{"formula": "Si(100)-(2×1), with one H on each dimer atom", "case": "etch step (*Si)2Si(OH)2 + H2O(g) + H2O(g) → (*Si)Si(OH)3 + *SiH + H2O(g) (H2O breaking the Si-Si back bond, with a second H2O as the proton's relay; once the site has reacted with 1 H2O), 1.18 nm² cell", "xc": "r2SCAN+rVV10", "remark": "this method missed its lab check on barriers", "reaction barrier with respect to the adsorbed reactant [eV]": 1.41, "saddle-point energy relative to the separated reactants [eV]": 0.35, "reverse barrier from the adsorbed products [eV]": 1.55}
{"formula": "amorphous Si₃N₄ with 4.3 × 10¹⁴ F/cm² and 4.3 × 10¹⁴ NH/cm²", "case": "reaction Mo(CO)6 → MoC6O6* (in which the surface's Si-N bond parts), A = 1.16 nm² per cell", "xc": "optB88-vdW//r2SCAN+rVV10", "remark": "r2SCAN+rVV10 missed its lab check on barriers; its edge-sharing tetrahedra may be unusually reactive; one patch of a glass that a learned potential made; the slab has a lower form", "energy barrier with respect to the adsorbed state [eV]": 2.08, "ΔE‡ relative to the separated reactants [eV]": 1.36}